Simulation summary

With DFT (PBEsol), we obtain for Ag4Ti2S2Te3Se (P1) a lowest zone-centre optic mode frequency (negative when imaginary) of 34.16 cm^-1.
Calculations on In6Al2Sb5As3 (Cm) with DFT (r2SCAN) yield a lowest zone-centre optic mode frequency (negative when imaginary) of 34.06 cm^-1.
With MACE-MPA-0 (machine-learned potential), we obtain for ScMo5 (C2/m) (P = 12 GPa) a lowest zone-centre optic mode frequency (negative when imaginary) of 146.8 cm^-1.
With WC, we obtain for CdAlAsS (R3m) (lattice fixed to that of CdGaAsS) a lowest zone-centre optic mode frequency (negative when imaginary) of 54.68 cm^-1.
With vdW-DF-C09, we obtain for Li2ZnSnS4 (I-42m) a lowest zone-centre optic mode frequency (negative when imaginary) of 90.33 cm^-1.
With hybrid DFT (HSE06), we obtain for LaCd3Al2 (P6/mmm) a lowest zone-centre optic mode frequency (negative when imaginary) of 31.13 cm^-1.
With DFT (PBEsol), we obtain for Sr3NbSn2O9 (P-3m1) a lowest zone-centre optic mode frequency (negative when imaginary) of -133.4 cm^-1.
Calculations on InAl3As2Sb2 (R3m) (P = 3 GPa) with PET-OMAD-S (machine-learned potential) yield a lowest zone-centre optic mode frequency (negative when imaginary) of 35.89 cm^-1.